First-principles data

The (1 0 1) face of ZrCd intermetallic (P4/nmm) (8.7 Å thick film) was studied in WC+SOC, where its calculated energy gap equals 0.0 eV.
Within HSE12s+SOC, the (112̄0) face of calcium mercury bromide (CaHgBr₂) (R3̄m) (10.4 Å thick film) (remark: doubtful: the result may owe much to the strain of another method's geometry) is found to have an IP of 5.1 eV.
Within PBEsol, silver selenide (Ag₅Se₄) (I4/m) is found to have a formation enthalpy of 0.0 eV per atom.
Within PBEsol, Cr₈Co intermetallic (I4/mmm) is found to have a bulk modulus K of 273 GPa.
The (101̄0) face of Hf₆ZnSn₂ intermetallic (P6̄2m) (19.8 Å thick film) was studied in r²SCAN, where its surface energy σ equals 1.9 J m⁻².
Within SG4, IrCuAl₂ intermetallic (Fm3̄m) is found to have an electronic density of states near the Fermi level (within about 0.4 eV) of 0.376 states/eV per atom.
Within r2SCAN+SOC, TiPtAl5 (P4/mmm) is found to have an electronic density of states near the Fermi level (within about 0.4 eV) of 0.439 states/eV per atom.
Within PET-OMAD-S (machine-learned potential), PbSnSTe (Pmm2) is found to have a formation enthalpy of -0.4 eV per atom.